formula & symmetry & system & theory & result \\
\hline
Mg3HgZn4Se8 & P3m1 & -2% biaxial strain in the (0001) plane & HSE & strain perpendicular to the (0001) plane 1.451 % \\
ScZrTaO$_{6}$ & No. 163 & - & TPSS & heat of formation -3.2 eV atom⁻¹ \\